Computed values

With DFT (r2SCAN), we obtain for Si on In's site next to Si on In's site in bixbyite In2O3 (space group Ia-3) (charge +2, C1 symmetry, local vibrational mode: the 4th highest of 8 found about its light atoms) (remark: further local modes may be missing) an angle between the vibrational displacement and a ⟨110⟩ axis for the defect Si whose nearest O is closer of 26 deg.